compound	symmetry	system	method	electron affinity (EA) [eV]
trigonal CdHgSeTe(11-20) surface	P3m1, no. 156	6.7 Å thick	GGA-PBEsol	4.24